Computed values

With transition-state theory on HSE06-D3(BJ)//r2SCAN+rVV10, we obtain for the reaction N-H* + HfCl4 → N-HfCl3* + HCl at a full inhibitor layer of trichloro(propyl)silane (bound by Si(nPr)Cl3 + H* → SiC3H7Cl2* + HCl; 2.6 per nm²) on a-Si3N4 surface bearing 4.3 NH2 groups and 4.3 NH groups per nm² (surface cell area 1.16 nm², p = 10 Pa) (remark: not checked against measurements; an unconfirmed saddle; its edge-sharing tetrahedra may be unusually reactive; one patch of a glass that a learned potential made; the slab has a lower form; with estimated vibrations) a lg(r_net / s⁻¹) per site, competing pathways excluded, T = 150 °C of -15.7, a lg(r_net / s⁻¹) per site, competing pathways excluded, T = 250 °C of -13.0 and a lg(r_net / s⁻¹) per site, competing pathways excluded, T = 350 °C of -11.2.

Calculations on the reaction Ru(tmm)(CO)3 → C7H5O3Ru* + H* (by C-H scission; Ru(tmm)(CO)3 = tricarbonyl(trimethylenemethane)ruthenium) at a full inhibitor layer of acetic acid (bound by AcOH → C2H3O* + O* + ½ H2; 3.9 per nm²) on clean Mo(110) (surface cell area 1.54 nm², p = 10 Pa) with transition-state theory on rev-vdW-DF2//r2SCAN+rVV10 (remark: not checked against measurements; an unconfirmed saddle; assumes that the H is carried off; the inhibitors move aside, over an unknown barrier; with estimated vibrations) yield a lg(r_net / s⁻¹) per site, competing pathways excluded, T = 150 °C of -3.2, a lg(r_net / s⁻¹) per site, competing pathways excluded, T = 250 °C of -3.2 and a lg(r_net / s⁻¹) per site, competing pathways excluded, T = 350 °C of -3.2.

Calculations on the reaction O-H* + WF6 → O-WF5* + HF on amorphous SiO2 with 4.1 OH per nm² (1.45 nm² cell, gas at 10 Pa) with transition-state theory on ωB97M-V//r2SCAN+rVV10 (remark: r2SCAN+rVV10 missed its lab check on sticking probabilities; one patch of a glass that a learned potential made; the slab has a lower form) yield a lg(r_net / s⁻¹) per site, competing pathways excluded, T = 150 °C of -2.3, a lg(r_net / s⁻¹) per site, competing pathways excluded, T = 250 °C of -2.1, a lg(r_net / s⁻¹) per site, competing pathways excluded, T = 350 °C of -1.9 and a lg(r_net / s⁻¹) per site, competing pathways excluded, T = 450 °C of -1.8.

With transition-state theory on r2SCAN+rVV10, we obtain for the reaction C6H6N* + H2O → aniline + OH* at a full inhibitor layer of aniline (bound by aniline + OH* → C6H6N* + H2O; 4.5 per nm²) on amorphous Al2O3 with 7.2 OH per nm² (1.11 nm² cell, gas at 10 Pa) (remark: this method missed its lab check on layers' densities and losses; a higher saddle may lie on the way; one patch of a glass that a learned potential made; the loss may only thin the layer; the slab has a lower form) a lg(r_net / s⁻¹) per site, competing pathways excluded, T = 150 °C of -3.1, a lg(r_net / s⁻¹) per site, competing pathways excluded, T = 250 °C of -2.3, a lg(r_net / s⁻¹) per site, competing pathways excluded, T = 350 °C of -1.8 and a lg(r_net / s⁻¹) per site, competing pathways excluded, T = 450 °C of -1.5.